Simulation summary

Formula & System & Theory & Remark & Binding energy (positive if bound) relative to interstitial F 2.8 Å into the amorphous Al2O3 (Fermi level at the VBM of 4H-SiC) [eV] \\
\hline
an O vacancy with added F near the interface of Al2O3 on 4H-SiC(0001) & 0.8 Å into the amorphous Al2O3 from interface 1, the Si face, (0001), of 4H-SiC against Al2O3 & hybrid DFT (HSE06) & one site in one model; a lower structure may be missing; not checked against measurements & 2.62 \\